Relaxed structures from a DFT study of interstitial Be at the threading mixed (a+c) dislocation in AlN (P63mc)

They can include metastable forms and reference structures, such as a clean host or a free molecule. Learned potentials proposed many of the starting structures, and made any amorphous part.

The defect in the dipole's cell (Al336BeN336, charge +1, net moment 1 μB), relaxed in r2SCAN:
673
Lattice="18.421 -18.8895 1.8583 18.7425 18.8895 -2.6399 0 0 9.9566" pbc="T T T"
N 13.51 11.857 -1.668
N 22.903 11.656 -1.539
Al 27.477 7.249 -1.414
N 19.843 11.698 -1.407
N 16.708 11.76 -1.431
Al 25.936 9.862 -1.271
N 21.584 14.376 -1.263
N 15.35 14.54 -1.281
N 18.516 14.415 -1.211
Al 26.065 4.573 -1.053
Al 24.433 7.209 -1.083
Al 13.486 9.976 -1.142
Al 15.107 7.219 -0.994
Al 22.879 9.873 -0.996
Al 24.468 12.526 -1.015
Al 18.259 7.219 -0.88
Al 21.367 7.203 -0.91
Al 16.656 9.929 -0.922
Al 19.793 9.895 -0.88
Al 15.143 12.682 -0.884
N 20.421 17.101 -0.949
N 17.358 17.163 -0.913
Al 27.923 1.989 -0.758
Al 16.831 4.524 -0.8
Al 19.954 4.522 -0.775
Al 23.031 4.523 -0.85
Al 18.32 12.599 -0.761
Al 21.42 12.57 -0.807
Al 24.835 1.86 -0.688
Al 34.49 0.972 -0.611
Al 31.365 1.179 -0.632
Al 18.672 1.825 -0.589
Al 21.757 1.824 -0.617
Al 17.049 15.344 -0.542
Al 20.113 15.288 -0.548
Al 26.594 -0.776 -0.447
N 31.933 4.736 -0.311
Al 18.95 18.016 -0.236
Al 9.445 0.461 -0.071
Al 33.419 3.688 -0.08
N 7.099 4.422 -0.013
Al 6.561 0.785 0.061
Al 3.505 0.872 0.076
Al 13.175 -3.677 0.227
N 28.948 4.709 0.305
N 8.837 7.111 0.301
Al 5.435 3.543 0.393
Al 30.279 -6.054 0.531
N 10.379 4.282 0.481
N 27.424 7.274 0.468
N 10.411 9.941 0.458
N 8.724 -4.664 0.632
Al 8.625 3.442 0.604
Al 30.557 4.075 0.642
N 25.893 9.891 0.614
Al 11.766 -6.368 0.703
Al 7.196 6.214 0.699
N 11.967 7.133 0.657
N 7.176 -7.273 0.791
N 26.051 4.564 0.828
N 24.412 7.213 0.804
N 13.533 9.953 0.778
Al 29.001 6.457 0.884
N 15.129 7.201 0.919
N 22.854 9.89 0.896
N 24.417 12.567 0.872
Al 10.254 -9.015 0.971
Al 10.276 -3.866 0.995
N 32.754 -1.526 0.994
N 13.678 4.423 0.964
N 23.045 4.509 1.043
Al 10.365 6.135 1.043
N 18.272 7.211 1.023
N 21.367 7.201 0.985
Al 27.466 9.028 1.04
N 16.673 9.926 0.985
N 19.786 9.904 1.02
N 15.191 12.693 1.035
N 28.042 1.967 1.14
N 16.854 4.502 1.108
N 19.974 4.508 1.126
N 18.31 12.623 1.143
N 21.386 12.599 1.089
Al 8.747 -6.41 1.201
N 5.835 -4.574 1.172
Be 29.893 -3.139 1.181
N 29.801 -1.339 1.176
N 24.893 1.834 1.213
Al 11.939 8.985 1.201
N 34.52 1.047 1.292
N 31.37 1.268 1.283
N 12.502 1.621 1.325
N 15.605 1.771 1.308
N 18.7 1.806 1.314
N 21.793 1.805 1.283
Al 25.976 6.354 1.304
Al 32.539 -3.27 1.442
Al 27.614 3.763 1.37
Al 13.556 6.267 1.422
Al 24.41 8.988 1.372
Al 13.561 11.757 1.394
N 20.071 15.328 1.351
N 17.032 15.37 1.362
N 7.804 -1.964 1.5
N 20.509 -0.902 1.512
N 23.588 -0.891 1.482
N 26.663 -0.789 1.452
Al 12.16 3.449 1.539
Al 22.927 6.307 1.542
Al 15.085 9.021 1.476
Al 22.922 11.652 1.55
N 4.745 -1.832 1.616
N 11.32 -1.325 1.628
N 14.347 -0.988 1.627
N 17.429 -0.912 1.556
Al 24.611 3.638 1.633
Al 16.715 6.318 1.601
Al 19.84 6.312 1.635
Al 18.231 9.01 1.596
Al 21.338 8.988 1.561
Al 16.724 11.713 1.631
N 22.322 -14.388 1.716
N 19.203 -14.344 1.735
Al 7.395 -3.745 1.731
N 19.22 -3.61 1.735
N 22.299 -3.613 1.702
N 25.388 -3.586 1.739
N 28.326 -3.437 1.684
Al 34.346 -0.766 1.674
Al 15.319 3.59 1.715
Al 21.546 3.613 1.743
Al 19.85 11.681 1.673
N 18.899 18.06 1.661
Al 31.304 -0.575 1.794
N 9.418 0.493 1.791
Al 18.448 3.618 1.77
N 33.365 3.739 1.79
Al 21.582 14.355 1.823
N 16.149 -14.282 1.895
N 20.925 -11.691 1.869
N 24.074 -11.738 1.926
N 19.42 -8.996 1.948
N 22.537 -9.025 1.921
N 17.833 -6.306 1.947
N 20.922 -6.318 1.855
N 24.041 -6.324 1.882
N 16.163 -3.629 1.852
N 6.569 0.825 1.95
Al 23.378 0.925 1.915
Al 26.515 1.028 1.86
Al 15.488 14.431 1.859
Al 18.532 14.388 1.876
Al 18.848 -17.978 1.971
N 17.83 -11.651 1.97
N 25.683 -9.035 2.041
Al 4.416 -3.64 1.993
Al 14.126 0.841 2.005
N 3.524 0.901 1.974
Al 17.193 0.903 1.981
Al 20.278 0.911 1.959
Al 33.033 1.948 2.048
N 16.341 -8.976 2.12
N 27.19 -6.274 2.054
N 13.149 -3.754 2.094
Al 25.172 -1.752 2.138
Al 28.207 -1.671 2.119
Al 29.756 1.91 2.084
Al 20.404 17.076 2.132
Al 20.734 -15.296 2.223
N 14.782 -11.591 2.235
N 14.774 -6.338 2.174
Al 19.003 -1.798 2.191
Al 22.081 -1.795 2.155
Al 11.177 0.53 2.175
Al 17.348 17.128 2.17
Al 17.665 -15.263 2.308
Al 15.939 -1.819 2.272
Al 9.492 -1.477 2.333
Al 6.359 -1.011 2.286
N 5.456 3.579 2.3
Al 22.47 -12.618 2.424
N 13.269 -8.969 2.441
Al 17.724 -4.504 2.439
Al 20.782 -4.508 2.354
Al 23.875 -4.5 2.36
Al 12.898 -1.963 2.39
Al 3.269 -0.919 2.353
N 30.394 3.69 2.405
Al 19.37 -12.584 2.452
Al 20.973 -9.906 2.502
Al 24.094 -9.934 2.545
Al 19.392 -7.202 2.509
Al 22.487 -7.217 2.471
N 30.461 -6.1 2.495
Al 27.016 -4.434 2.462
N 8.641 3.448 2.495
Al 16.318 -12.541 2.639
Al 17.894 -9.882 2.61
Al 25.623 -7.207 2.568
N 11.716 -6.34 2.581
Al 14.713 -4.548 2.644
N 7.223 6.233 2.608
N 11.732 -11.586 2.664
Al 27.245 -9.935 2.742
Al 16.34 -7.199 2.681
Al 8.2 1.604 2.652
Al 5.122 1.749 2.665
Al 2.043 1.805 2.676
N 10.149 -3.655 2.766
Al 31.972 4.574 2.808
N 28.962 6.356 2.765
Al 14.845 -9.842 2.872
N 10.205 -8.991 2.853
Al 28.808 -7.092 2.851
N 27.427 8.982 2.922
Al 13.323 -12.433 3.034
Al 13.296 -7.202 3.003
Al 7.102 4.382 3.05
N 10.42 6.136 2.966
N 8.691 -6.357 3.08
Al 11.706 -4.55 3.097
N 11.979 8.974 3.119
N 27.542 3.66 3.249
N 25.935 6.306 3.191
Al 11.79 -9.837 3.259
Al 30.882 -4.397 3.258
N 32.486 -3.369 3.276
N 13.585 6.254 3.333
N 24.377 8.965 3.261
N 13.569 11.792 3.31
Al 10.265 -7.241 3.446
N 12.142 3.459 3.432
N 22.893 6.28 3.436
Al 8.806 7.095 3.36
N 15.101 9.026 3.388
N 22.905 11.656 3.439
N 24.559 3.591 3.525
Al 29.079 4.635 3.464
N 16.712 6.307 3.507
N 19.819 6.296 3.535
N 18.23 9.012 3.499
N 21.321 8.982 3.456
Al 10.377 9.915 3.515
N 16.731 11.738 3.54
N 7.293 -3.658 3.597
N 34.296 -0.738 3.564
N 15.299 3.569 3.622
N 21.505 3.581 3.642
Al 10.42 4.306 3.564
Al 27.482 7.242 3.567
N 19.848 11.696 3.572
N 31.32 -0.572 3.666
N 18.417 3.593 3.674
Al 11.948 7.135 3.718
Al 25.939 9.86 3.708
N 21.583 14.377 3.717
N 15.404 14.477 3.742
Al 8.845 -4.62 3.75
N 23.328 0.882 3.816
N 26.441 0.951 3.76
N 29.574 1.323 3.829
N 18.515 14.418 3.778
N 18.867 -17.943 3.872
Al 7.224 -7.25 3.89
N 4.348 -3.592 3.884
N 14.1 0.805 3.9
N 17.158 0.869 3.881
N 20.236 0.876 3.86
N 33.023 2.022 3.937
Al 26.071 4.575 3.93
Al 24.436 7.208 3.896
Al 13.506 9.941 3.852
N 25.152 -1.797 4.039
N 28.259 -1.713 4.019
N 11.158 0.559 4.049
Al 13.654 4.462 4.025
Al 15.113 7.208 3.988
Al 22.881 9.873 3.983
Al 24.47 12.526 3.964
N 20.414 17.1 4.033
N 20.746 -15.267 4.126
N 18.965 -1.834 4.09
N 22.051 -1.83 4.055
Al 32.728 -1.613 4.079
Al 23.036 4.52 4.129
Al 18.263 7.214 4.1
Al 21.37 7.202 4.069
Al 16.668 9.915 4.06
Al 19.796 9.893 4.1
Al 15.174 12.633 4.117
N 17.337 17.153 4.071
N 17.662 -15.227 4.203
N 15.899 -1.861 4.168
N 9.435 -1.375 4.235
N 6.3 -0.955 4.188
Al 27.893 2.005 4.223
Al 16.833 4.52 4.179
Al 19.957 4.52 4.204
Al 18.324 12.596 4.219
Al 21.422 12.57 4.172
N 19.362 -12.565 4.348
N 22.479 -12.594 4.326
Al 5.852 -4.594 4.272
N 17.683 -4.537 4.332
N 20.762 -4.532 4.253
N 23.889 -4.524 4.265
N 12.879 -2.021 4.268
N 3.212 -0.871 4.253
Al 24.845 1.847 4.287
N 20.965 -9.899 4.402
N 19.365 -7.214 4.405
N 22.48 -7.223 4.375
N 27.105 -4.452 4.394
Al 29.589 -0.538 4.426
Al 34.52 0.993 4.38
Al 31.443 1.18 4.382
Al 12.504 1.686 4.396
Al 15.588 1.799 4.383
Al 18.676 1.823 4.389
Al 21.764 1.82 4.36
Al 20.106 15.287 4.436
N 16.284 -12.531 4.527
N 17.866 -9.882 4.503
N 24.105 -9.926 4.451
N 25.64 -7.213 4.479
N 14.65 -4.589 4.527
Al 26.646 -0.813 4.535
N 8.149 1.668 4.543
Al 17.019 15.331 4.459
Al 17.389 -17.033 4.6
N 16.291 -7.223 4.571
Al 7.752 -2.038 4.601
Al 17.413 -0.89 4.634
Al 20.49 -0.887 4.589
Al 23.572 -0.879 4.561
N 1.996 1.847 4.575
N 5.079 1.796 4.564
N 27.273 -9.947 4.658
Al 4.718 -1.863 4.696
Al 11.293 -1.205 4.725
Al 14.335 -0.947 4.704
N 31.832 4.63 4.667
Al 18.934 18.012 4.743
Al 19.243 -14.372 4.818
Al 22.346 -14.415 4.79
N 14.791 -9.876 4.759
N 28.844 -7.128 4.765
Al 19.213 -3.595 4.814
Al 22.298 -3.599 4.775
Al 25.423 -3.565 4.8
N 13.237 -12.535 4.914
Al 20.939 -11.701 4.948
N 13.235 -7.24 4.887
Al 20.915 -6.307 4.933
Al 16.164 -3.605 4.938
Al 9.447 0.461 4.906
Al 33.401 3.683 4.904
Al 16.199 -14.328 4.984
Al 24.069 -11.748 4.995
Al 19.429 -8.994 5.029
Al 22.532 -9.02 4.994
Al 17.837 -6.297 5.031
Al 24.029 -6.311 4.956
N 11.619 -4.633 4.966
N 30.458 -4.297 5.041
Al 28.653 -3.503 5.029
Al 6.563 0.786 5.039
N 7.098 4.42 4.965
Al 17.859 -11.667 5.055
N 11.74 -9.884 5.14
Al 25.664 -9.031 5.108
Al 27.177 -6.266 5.111
Al 3.511 0.873 5.056
Al 16.362 -8.983 5.212
Al 13.176 -3.679 5.206
Al 14.817 -11.642 5.341
N 10.207 -7.281 5.325
Al 14.795 -6.32 5.27
N 28.987 4.622 5.323
N 8.834 7.106 5.277
Al 5.434 3.543 5.371
N 27.438 7.246 5.444
N 10.4 9.921 5.431
Al 13.309 -8.984 5.537
N 10.379 4.28 5.459
Al 30.368 -6.165 5.561
N 8.725 -4.665 5.61
Al 8.625 3.441 5.582
N 11.966 7.13 5.636
N 25.899 9.882 5.592
Al 11.767 -6.369 5.682
Al 7.194 6.212 5.677
Al 11.787 -11.622 5.765
N 7.178 -7.275 5.77
Al 30.541 3.833 5.762
N 26.06 4.549 5.811
N 24.418 7.208 5.783
N 13.521 9.96 5.768
N 13.678 4.423 5.942
Al 29.013 6.399 5.863
N 15.127 7.205 5.901
N 22.855 9.889 5.874
N 24.417 12.563 5.851
Al 10.257 -9.017 5.952
Al 10.277 -3.867 5.975
N 32.687 -1.589 5.958
N 23.045 4.508 6.021
Al 10.363 6.133 6.021
N 18.272 7.213 6.003
N 21.368 7.202 5.964
Al 27.471 9.008 6.015
N 16.67 9.929 5.966
N 19.785 9.906 5.999
N 15.163 12.663 6.018
Al 32.319 -3.421 6.146
N 27.947 1.928 6.098
N 16.854 4.503 6.087
N 19.974 4.509 6.104
N 18.296 12.62 6.121
N 21.382 12.599 6.068
Al 8.748 -6.411 6.18
N 5.835 -4.574 6.151
N 24.868 1.824 6.186
Al 11.932 8.983 6.183
N 29.567 -0.591 6.299
N 34.498 1.038 6.286
N 31.417 1.357 6.256
N 12.501 1.621 6.304
N 15.604 1.771 6.286
N 18.697 1.806 6.292
N 21.785 1.804 6.261
Al 25.982 6.341 6.284
Al 24.412 8.984 6.35
N 20.038 15.324 6.334
N 26.631 -0.831 6.42
Al 27.614 3.719 6.376
Al 13.555 6.268 6.401
Al 13.508 11.797 6.375
N 16.932 15.357 6.354
N 17.342 -16.992 6.498
N 7.803 -1.965 6.479
N 17.428 -0.913 6.534
N 20.506 -0.903 6.489
N 23.582 -0.897 6.46
Al 12.159 3.449 6.517
Al 22.928 6.306 6.52
Al 15.077 9.032 6.455
Al 21.337 8.989 6.539
Al 22.919 11.652 6.528
N 4.742 -1.833 6.595
N 11.319 -1.327 6.607
N 14.347 -0.989 6.606
Al 34.3 -0.798 6.65
Al 24.607 3.631 6.609
Al 16.714 6.321 6.58
Al 19.839 6.313 6.614
Al 18.227 9.014 6.575
Al 16.704 11.724 6.616
N 18.878 18.053 6.637
N 22.321 -14.388 6.694
N 19.2 -14.342 6.714
Al 7.395 -3.745 6.71
N 19.222 -3.611 6.712
N 22.307 -3.615 6.676
N 25.412 -3.589 6.696
Al 15.319 3.59 6.693
Al 18.447 3.618 6.748
Al 21.545 3.613 6.721
Al 19.841 11.685 6.651
Al 15.27 14.454 6.736
N 20.922 -11.691 6.847
N 20.921 -6.32 6.833
N 16.163 -3.631 6.83
Al 31.331 -0.562 6.761
N 9.417 0.493 6.769
Al 26.456 0.992 6.841
N 33.373 3.772 6.775
Al 18.473 14.388 6.845
Al 21.563 14.356 6.8
N 16.131 -14.287 6.872
N 17.821 -11.655 6.947
N 24.072 -11.74 6.904
N 19.417 -8.998 6.926
N 22.536 -9.025 6.898
N 17.83 -6.311 6.925
N 24.043 -6.327 6.861
N 28.585 -3.5 6.928
N 6.569 0.824 6.928
Al 20.273 0.91 6.937
Al 23.361 0.919 6.894
Al 29.555 1.283 6.897
Al 18.86 -17.973 6.952
N 25.68 -9.039 7.016
N 27.19 -6.296 7.012
Al 4.414 -3.641 6.973
Al 14.126 0.841 6.983
N 3.522 0.9 6.954
Al 17.191 0.903 6.959
N 16.331 -8.987 7.1
N 13.148 -3.756 7.072
Al 22.075 -1.799 7.13
Al 25.156 -1.766 7.12
Al 28.225 -1.642 7.08
Al 33.027 1.99 7.062
Al 17.316 17.121 7.138
Al 20.388 17.075 7.107
Al 20.733 -15.294 7.202
N 14.752 -11.626 7.221
N 14.772 -6.343 7.153
Al 19.001 -1.8 7.169
Al 11.177 0.53 7.153
Al 17.661 -15.257 7.288
Al 20.784 -4.509 7.33
Al 23.879 -4.503 7.329
Al 15.938 -1.821 7.25
Al 9.49 -1.476 7.311
Al 6.357 -1.011 7.264
Al 3.264 -0.92 7.333
N 5.455 3.577 7.279
Al 19.367 -12.583 7.43
Al 22.468 -12.618 7.402
N 13.262 -8.979 7.419
Al 17.724 -4.507 7.416
Al 26.997 -4.456 7.394
Al 12.897 -1.965 7.368
Al 20.971 -9.907 7.481
Al 24.091 -9.936 7.522
Al 19.39 -7.204 7.488
Al 22.485 -7.218 7.45
Al 25.618 -7.212 7.547
N 30.39 -6.146 7.461
N 8.641 3.447 7.473
N 30.422 3.726 7.538
Al 16.309 -12.546 7.62
N 11.72 -11.607 7.64
Al 17.891 -9.885 7.589
N 11.715 -6.344 7.56
Al 14.712 -4.551 7.622
Al 8.2 1.603 7.631
Al 5.121 1.748 7.643
N 7.222 6.23 7.587
Al 27.237 -9.945 7.721
Al 16.336 -7.206 7.66
N 10.148 -3.659 7.746
Al 2.039 1.803 7.655
N 28.952 6.379 7.738
Al 14.832 -9.862 7.85
N 10.206 -8.999 7.832
Al 28.774 -7.124 7.833
Al 31.973 4.631 7.791
N 10.419 6.137 7.944
N 27.423 8.986 7.898
Al 13.282 -12.503 8.007
Al 13.294 -7.21 7.981
Al 30.341 -4.292 7.99
N 32.154 -3.474 8.02
Al 7.102 4.381 8.028
N 8.691 -6.361 8.058
Al 11.705 -4.553 8.077
N 11.967 8.983 8.099
Al 11.787 -9.857 8.239
N 27.529 3.646 8.242
N 25.933 6.306 8.17
N 24.376 8.966 8.239
N 13.582 6.258 8.311
Al 8.804 7.094 8.34
Al 10.265 -7.247 8.425
N 12.142 3.46 8.409
Al 29.059 4.643 8.402
N 22.89 6.282 8.414
N 15.087 9.046 8.365
N 21.318 8.984 8.435
N 34.247 -0.778 8.533
N 24.549 3.595 8.501
Al 10.42 4.307 8.543
N 16.707 6.313 8.485
N 19.815 6.299 8.514
N 18.221 9.02 8.478
Al 10.364 9.923 8.496
N 7.29 -3.66 8.575
N 31.33 -0.592 8.614
N 15.297 3.572 8.6
N 21.5 3.584 8.62
Al 8.842 -4.623 8.729
N 26.42 0.97 8.747
N 18.414 3.595 8.652
Al 11.946 7.141 8.695
N 20.231 0.879 8.838
N 23.318 0.888 8.797
N 29.521 1.196 8.786
N 18.862 -17.946 8.852
Al 7.224 -7.256 8.867
N 4.338 -3.594 8.864
N 28.129 -1.668 8.941
N 14.099 0.807 8.878
N 17.156 0.871 8.859
N 32.992 2.024 8.947
N 22.03 -1.829 9.032
N 25.109 -1.795 9.028
Al 32.665 -1.698 9.03
N 11.157 0.56 9.028
Al 13.653 4.465 9.003
N 20.746 -15.27 9.104
N 15.895 -1.86 9.146
N 18.957 -1.833 9.068
N 17.661 -15.228 9.182
Al 5.846 -4.595 9.249
N 20.739 -4.534 9.228
N 23.817 -4.533 9.233
N 12.877 -2.02 9.246
N 9.433 -1.374 9.212
N 6.295 -0.957 9.166
N 3.203 -0.874 9.231
N 19.363 -12.566 9.326
N 22.478 -12.597 9.304
N 17.676 -4.536 9.309
N 26.852 -4.521 9.276
N 20.963 -9.902 9.38
N 24.099 -9.934 9.429
N 19.361 -7.215 9.383
N 22.467 -7.231 9.353
Al 29.605 -0.681 9.391
Al 12.503 1.687 9.374
Al 15.586 1.801 9.361
N 16.293 -12.521 9.506
N 17.868 -9.879 9.481
N 16.292 -7.218 9.547
N 25.612 -7.234 9.459
N 14.648 -4.587 9.505
Al 23.545 -0.872 9.541
N 8.147 1.668 9.521
N 5.076 1.795 9.542
Al 17.379 -17.038 9.579
N 27.266 -9.952 9.638
Al 7.75 -2.039 9.578
Al 17.409 -0.888 9.612
Al 20.478 -0.884 9.568
N 1.989 1.844 9.554
N 14.796 -9.86 9.733
Al 28.242 -3.444 9.734
Al 4.712 -1.863 9.673
Al 11.292 -1.204 9.703
Al 14.333 -0.946 9.682
Al 19.244 -14.373 9.796
Al 22.345 -14.417 9.769
N 28.79 -7.133 9.751
N 29.97 -4.26 9.797
Al 19.201 -3.593 9.793
Al 22.26 -3.598 9.756
Al 25.311 -3.572 9.788
N 13.249 -12.493 9.881
Al 20.94 -11.703 9.926
N 13.235 -7.236 9.865
Al 20.909 -6.308 9.91
Al 24.009 -6.315 9.931
N 11.619 -4.632 9.944
Al 16.16 -3.604 9.916
Al 16.209 -14.315 9.966
Al 24.068 -11.752 9.974
Al 17.865 -11.663 10.035
Al 19.43 -8.994 10.007
Al 22.529 -9.025 9.973
Al 17.836 -6.295 10.009
N 11.74 -9.875 10.12
Al 25.655 -9.04 10.086
Al 27.125 -6.264 10.095
Al 16.366 -8.976 10.188
Al 14.794 -6.318 10.247
Al 14.825 -11.622 10.307
N 10.206 -7.278 10.304
Al 13.311 -8.98 10.513
Al 11.785 -11.616 10.736
N 17.324 -17.002 11.474
